LAK on r2SCAN geometries predicts that an O atom (bonded to 2 In and 1 Ga; 3.83 Å from the defect) at an O vacancy (charge +2; the missing O was bonded to 1 In and 2 Ga; nearest metals Ga at 2.0 Å, Ga at 2.3 Å, In at 2.5 Å, Ga at 2.9 Å and Ga at 3.1 Å) in amorphous In-Ga oxide (In:Ga = 1:2) (remark: such values missed their lab check; a learned potential made the glass) has a ¹⁷O quadrupole coupling constant (C_Q) of 4.21 MHz.
r2SCAN meta-GGA gives an O atom (bonded to 2 In and 2 Zn; 2.75 Å from the defect) at an O vacancy (charge +2; the missing O was bonded to 1 In, 1 Ga and 1 Zn; nearest metals In at 2.3 Å, Zn at 2.7 Å, Zn at 2.7 Å, Ga at 3.2 Å and Ga at 3.4 Å) in amorphous indium gallium zinc oxide with an atomic ratio of In:Ga:Zn = 4:2:3 (remark: such values missed their lab check; a learned potential made the glass; includes a lasting rearrangement of the glass; the sign means little, as η is near 1) a ¹⁷O quadrupole coupling constant (C_Q) of -1.31 MHz and a quadrupole asymmetry parameter η of 0.92.
r2SCAN meta-GGA predicts that an O atom (bonded to 3 In at 2.00 to 2.12 Å) in a-In2O3 (sample 5, generated by quenching, no defect introduced) (remark: such values missed their lab check; a learned potential made the glass) has a ¹⁷O quadrupole coupling constant (C_Q) of 5.81 MHz and a quadrupole asymmetry parameter η of 0.43.
LAK on r2SCAN geometries gives an O atom (bonded to 2 Ga and 1 Zn; 3.67 Å from the defect) at an O vacancy (charge +2; the missing O was bonded to 2 Ga and 1 Zn; nearest metals Zn at 2.0 Å, Ga at 2.2 Å, Ga at 2.9 Å, Zn at 3.3 Å and Ga at 3.5 Å) in amorphous gallium-zinc oxide (1:1 Ga:Zn) (remark: such values missed their lab check; a learned potential made the glass) a ¹⁷O quadrupole coupling constant (C_Q) of -4.59 MHz.
LAK on r2SCAN geometries predicts that an O atom (bonded to 2 In and 2 Zn; 3.82 Å from the defect) at two interstitial H from a split H2 (charge 0; as one H on metal and a hydroxyl; the metals nearest to either H are In at 1.8 Å, In at 2.6 Å, In at 2.6 Å, In at 2.6 Å and In at 2.7 Å) in amorphous indium gallium zinc oxide with an atomic ratio of In:Ga:Zn = 4:1:1 (remark: such values missed their lab check; a learned potential made the glass) has a ¹⁷O quadrupole coupling constant (C_Q) of 1.68 MHz.
HSE06 on r2SCAN geometries predicts that an O atom (bonded to 1 In and 2 Ga at 1.99 to 2.11 Å) in amorphous indium gallium zinc oxide with an atomic ratio of In:Ga:Zn = 1:4:1 (sample 8, generated by quenching, no defect introduced) (remark: such values missed their lab check; a learned potential made the glass) has a ¹⁷O quadrupole coupling constant (C_Q) of 3.53 MHz.
r2SCAN meta-GGA predicts that an O atom (bonded to 3 In; 3.73 Å from the defect) at an O vacancy (charge +2; the missing O was bonded to 3 In and 1 Ga; nearest metals In at 2.2 Å, Ga at 2.2 Å, In at 2.3 Å, In at 2.5 Å and In at 3.3 Å) in amorphous In-Ga oxide (In:Ga = 3:1) (remark: such values missed their lab check; a learned potential made the glass; the structure isn't a minimum in HSE06) has a ¹⁷O quadrupole coupling constant (C_Q) of 3.94 MHz and a quadrupole asymmetry parameter η of 0.55.
r2SCAN meta-GGA predicts that an O atom (bonded to 4 Ga at 1.86 to 2.25 Å) in a-Ga2O3 (sample 7, generated by quenching, no defect introduced) (remark: such values missed their lab check; a learned potential made the glass) has a ¹⁷O quadrupole coupling constant (C_Q) of -4.18 MHz and a quadrupole asymmetry parameter η of 0.55.
HSE06 on r2SCAN geometries predicts that an O atom (bonded to 3 Ga at 1.87 to 1.93 Å) in amorphous gallium-zinc oxide (5:1 Ga:Zn) (sample 3, generated by quenching, no defect introduced) (remark: such values missed their lab check; a learned potential made the glass) has a ¹⁷O quadrupole coupling constant (C_Q) of 5.80 MHz.
HSE06 on r2SCAN geometries predicts that an O atom (bonded to 2 In and 2 Zn; 3.04 Å from the defect) at an O vacancy (charge 0; the missing O was bonded to 4 Zn; nearest metals Zn at 1.6 Å, Zn at 1.7 Å, Zn at 1.8 Å, Zn at 2.0 Å and Zn at 3.4 Å) in amorphous indium-zinc oxide (1:5 In:Zn) (remark: such values missed their lab check; a learned potential made the glass) has a ¹⁷O quadrupole coupling constant (C_Q) of 2.63 MHz.
HSE06 on r2SCAN geometries gives an O atom (bonded to 4 In; 2.38 Å from the defect) at an O vacancy (charge +2; the missing O was bonded to 4 In; nearest metals In at 2.2 Å, In at 2.3 Å, In at 2.3 Å, In at 2.5 Å and In at 3.6 Å) in amorphous indium-gallium oxide (2:1 In:Ga) (remark: such values missed their lab check; a learned potential made the glass) a ¹⁷O quadrupole coupling constant (C_Q) of -1.95 MHz.
HSE06 on r2SCAN geometries gives an O atom (bonded to 1 In and 3 Ga; to 1 In and 2 Ga without the defect; 2.87 Å from the defect) at interstitial H (charge -1; as H on metal; nearest metals Ga at 1.5 Å, Ga at 2.6 Å, Ga at 2.7 Å, In at 2.8 Å and Ga at 3.1 Å) in amorphous In-Ga oxide (In:Ga = 1:5) (remark: such values missed their lab check; a learned potential made the glass; usually not the lowest form at this charge; includes a lasting rearrangement of the glass) a ¹⁷O quadrupole coupling constant (C_Q) of -2.38 MHz.
LAK on r2SCAN geometries predicts that an O atom (bonded to 2 In and 1 Zn; 2.27 Å from the defect) at interstitial H (charge +1; as a hydroxyl; nearest metals In at 2.6 Å, In at 2.6 Å, In at 2.6 Å, In at 2.7 Å and Zn at 2.8 Å) in amorphous indium-zinc oxide (2:1 In:Zn) (remark: such values missed their lab check; a learned potential made the glass; includes a lasting rearrangement of the glass) has a ¹⁷O quadrupole coupling constant (C_Q) of -3.83 MHz.
LAK on r2SCAN geometries predicts that an O atom (bonded to 3 In and 1 Zn; 3.94 Å from the defect) at interstitial H (charge -1; as H on metal; nearest metals In at 1.8 Å, In at 2.6 Å, In at 2.9 Å, In at 3.0 Å and In at 3.1 Å) in amorphous indium gallium zinc oxide with an atomic ratio of In:Ga:Zn = 10:1:1 (remark: such values missed their lab check; a learned potential made the glass; the structure isn't a minimum in HSE06; usually not the lowest form at this charge) has a ¹⁷O quadrupole coupling constant (C_Q) of -0.97 MHz.
HSE06 on r2SCAN geometries predicts that an O atom (bonded to 3 In and 1 Ga; to 2 In and 1 Ga without the defect; 2.68 Å from the defect) at interstitial H (charge -1; as H on metal; nearest metals Ga at 1.5 Å, In at 2.3 Å, Ga at 3.2 Å, In at 3.3 Å and Ga at 3.3 Å) in amorphous indium-gallium oxide (1:1 In:Ga) (remark: such values missed their lab check; a learned potential made the glass; usually not the lowest form at this charge) has a ¹⁷O quadrupole coupling constant (C_Q) of -2.77 MHz.
r2SCAN meta-GGA gives an O atom (bonded to 2 In and 2 Zn; 3.46 Å from the defect) at an O vacancy (charge +2; the missing O was bonded to 4 Zn; nearest metals Zn at 2.5 Å, Zn at 2.6 Å, Zn at 2.6 Å, Zn at 2.9 Å and Zn at 3.0 Å) in amorphous indium gallium zinc oxide with an atomic ratio of In:Ga:Zn = 5:1:6 (remark: such values missed their lab check; a learned potential made the glass) a ¹⁷O quadrupole coupling constant (C_Q) of 3.91 MHz and a quadrupole asymmetry parameter η of 0.61.
LAK on r2SCAN geometries gives an O atom (bonded to 3 In; 3.37 Å from the defect) at interstitial H (charge +1; as a hydroxyl; nearest metals In at 2.6 Å, In at 2.7 Å, In at 2.8 Å, In at 2.9 Å and In at 3.1 Å) in amorphous In-Zn oxide (In:Zn = 5:1) (remark: such values missed their lab check; a learned potential made the glass) a ¹⁷O quadrupole coupling constant (C_Q) of 4.13 MHz.
r2SCAN meta-GGA gives an O atom (bonded to 2 In and 1 Ga; 2.26 Å from the defect) at an O vacancy holding two H (charge +2; as one H on metal and a hydroxyl; the missing O was bonded to 1 In, 2 Ga and 1 Zn; nearest metals Ga at 1.7 Å, Zn at 2.0 Å, In at 2.2 Å, Ga at 2.9 Å and In at 3.8 Å) in amorphous indium gallium zinc oxide with an atomic ratio of In:Ga:Zn = 2:1:1 (remark: such values missed their lab check; a learned potential made the glass; the sign means little, as η is near 1) a ¹⁷O quadrupole coupling constant (C_Q) of -3.98 MHz and a quadrupole asymmetry parameter η of 0.92.
HSE06 on r2SCAN geometries predicts that an O atom (bonded to 1 In and 3 Zn at 1.97 to 2.16 Å) in amorphous indium-zinc oxide (1:2 In:Zn) (sample 3, generated by quenching, no defect introduced) (remark: such values missed their lab check; a learned potential made the glass) has a ¹⁷O quadrupole coupling constant (C_Q) of -1.73 MHz.
HSE06 on r2SCAN geometries gives an O atom (neighbours Ga at 1.85 Å (which has 4 O), Ga at 1.87 Å (4 O), Zn at 1.94 Å (3 O); 2.62 Å from the defect) at an O vacancy (charge 0; the missing O was bonded to 2 In, 1 Ga and 1 Zn; nearest metals Zn at 1.7 Å, In at 2.1 Å, In at 2.1 Å, Ga at 2.5 Å and In at 3.3 Å) in amorphous In-Ga-Zn oxide (In:Ga:Zn = 1:2:1) (remark: such values missed their lab check; a learned potential made the glass; the sign means little, as η is near 1) a ¹⁷O quadrupole coupling constant (C_Q) of 4.66 MHz and a quadrupole asymmetry parameter η of 0.96.
HSE06 on r2SCAN geometries gives an O atom (bonded to 3 Ga; to 3 Ga and 1 Zn without the defect; 2.23 Å from the defect) at an O vacancy (charge 0; the missing O was bonded to 3 In and 1 Ga; nearest metals In at 1.7 Å, In at 2.3 Å, Ga at 2.5 Å, Ga at 2.8 Å and In at 2.8 Å) in amorphous indium gallium zinc oxide with an atomic ratio of In:Ga:Zn = 2:3:1 (remark: such values missed their lab check; a learned potential made the glass; the sign means little, as η is near 1) a ¹⁷O quadrupole coupling constant (C_Q) of 5.31 MHz.
HSE06 on r2SCAN geometries gives an O atom (bonded to 3 In; 2.75 Å from the defect) at an O vacancy holding one H (charge +1; as H on metal; the missing O was bonded to 4 In; nearest metals In at 2.0 Å, In at 2.2 Å, In at 2.2 Å, In at 2.3 Å and Ga at 3.3 Å) in amorphous indium gallium zinc oxide with an atomic ratio of In:Ga:Zn = 3:2:1 (remark: such values missed their lab check; a learned potential made the glass) a ¹⁷O quadrupole coupling constant (C_Q) of 6.56 MHz.
HSE06 on r2SCAN geometries predicts that an O atom (bonded to 2 In and 1 Zn at 2.00 to 2.04 Å) in amorphous indium gallium zinc oxide with an atomic ratio of In:Ga:Zn = 1:3:2 (sample 6, generated by quenching, no defect introduced) (remark: such values missed their lab check; a learned potential made the glass) has a ¹⁷O quadrupole coupling constant (C_Q) of 6.00 MHz.
r2SCAN meta-GGA gives an O atom (neighbours In at 2.04 Å (which has 5 O), In at 2.12 Å (6 O), In at 2.23 Å (6 O), Zn at 2.25 Å (5 O); 3.05 Å from the defect) at an O vacancy (charge +2; the missing O was bonded to 2 In, 1 Ga and 1 Zn; nearest metals In at 2.3 Å, Zn at 2.5 Å, Ga at 2.8 Å, In at 2.8 Å and Ga at 3.0 Å) in amorphous indium gallium zinc oxide with an atomic ratio of In:Ga:Zn = 1:1:2 (remark: such values missed their lab check; a learned potential made the glass) a ¹⁷O quadrupole coupling constant (C_Q) of -3.73 MHz and a quadrupole asymmetry parameter η of 0.55.